[transition-state theory on HSE06-D3(BJ)//r²SCAN+rVV10 with a CCSD(T) cluster correction] hydrogen-terminated Si(001)-2×1 surface, in-plane strain +1.5% (positive = tensile), reaction H* + H* → H2(g) (recombinative desorption) at the two atoms of one dimer (Si-H and Si-H), 2.44 nm² supercell (remark: r2SCAN+rVV10 missed its lab check on barriers): log10 of the rate constant of crossing the barrier in s⁻¹ (400 °C) = -7.6, log10 of the rate constant of crossing the barrier in s⁻¹ (600 °C) = -2.8, log10 of the rate constant of crossing the barrier in s⁻¹ (800 °C) = 0.3, log10 of the rate constant of crossing the barrier in s⁻¹ (1000 °C) = 2.4